Computed values

Q: What does PET-OMat-S (machine-learned potential) give for Nb4Sn3 (I4/mmm)?
A: The E_f is -0.1 eV per atom.